Calculated properties

| Crystal | Symmetry | Case | Method | Remark | Result |
|---|---|---|---|---|---|
| tetragonal scheelite BiVO₄ | - | uniaxial strain ∥ [001]: -1% | evGW0@r2SCAN | - | theoretical bandgap energy 3.75 eV |
| La2PdZnAs2O2 | P-4m2 | +1.6% biaxial strain in the (110) plane | MACE-MPA-0 (machine-learned potential) | - | lowest zone-centre optic mode frequency (negative when imaginary) 46.67 1/cm |
| K₂ThCl₄IBr | Cm, #8 | - | DFT-HSE06 | doubtful: two programs disagree under PBEsol | cell length a 14.63 Å |
| In₂AlP₂As | P3m1, #156 | - | DFT-PBEsol | - | hole effective mass (harmonic mean over directions) 0.165 m_e; shear modulus (VRH average) 34.22 GPa; VRH-averaged elastic modulus E 87.99 GPa; elastic stiffness c11 121.3 GPa; elastic stiffness c12 45.81 GPa |
| inverse Heusler Mn₂FeAl | - | cell parameters taken from Mn₂FeGa | DFT-PBEsol | doubtful | total magnetic moment per atom 0.26 Bohr magnetons per atom |
| MoNi3Al2 | P4/mmm | - | DFT-PBEsol | - | bulk modulus 200 GPa |
| LaRuCoAs₂ | I4̄m2, #119 | - | DFT-r2SCAN | - | electronic density of states near the Fermi level (within about 0.2 eV) 0.449 states/eV per atom; intraband plasma frequency ω_p (isotropic average) 3.591 eV; free-carrier plasma energy in the ab plane 3.345 eV; c-axis unscreened plasma energy 4.037 eV; orientationally averaged ρλ figure of merit 18.59 10⁻¹⁶ Ω m²; (ρλ)_ab 22.76 10⁻¹⁶ Ω m² |
| Na3BiS4 | I-42m | - | evGW@r2SCAN | - | theoretical lowest direct bandgap 3.823 eV |
| ordered AgGaS₀.₅Te₁.₅ | C2, #5 | - | DFT-HSE06 | - | theoretical bandgap energy 1.37 eV |
| TaVPt₂ | Fmmm, #69 | - | PBEsol+DMFT | - | maximum dynamically screened moment of a d shell in the paramagnetic state 0.472 μ_B; instantaneous d-shell moment (maximum over sites) 1.940 μ_B; m*/m_band 1.294 |
| Zr₂P₂O | C2/m, #12 | (100)-plane biaxial strain: -3% | r2SCAN+SOC | - | cell volume per atom 18.2 Å³/atom |
| ordered Al₁.₅In₀.₅SiO₅ | Pnn2, #34 | cell parameters taken from Al₃GaSi₂O₁₀ | DFT-r2SCAN | - | low-frequency dielectric constant 11.0 |